Calculated properties

α-cristobalite SiO2(101) with 4.9 single silanols per nm², O atom (in C3H9O5Si; bonded to O and Si) of the adsorbed product of the step O-SiMe(OMe)2* + O3 → O-Si(OMe)2(OOOMe)* (earlier: SiMe(OMe)3 binds at O-H and loses OMe as MeOH), coverage 0.61 per nm²
functional: r2SCAN+rVV10
remark: the product may have lower forms
bond length d(O-O): 1.52 Å
bonded O–Si distance: 1.65 Å
height h above the top non-H atom of the adsorbate-free slab: 2.4 Å